At the LAK level, the chalcopyrite AgInSe2(110) surface in I-42d (film 8.6 angstroms in thickness) (remark: doubtful: it includes the strain energy of another functional's geometry) shows a surface energy of 0.4 J/m².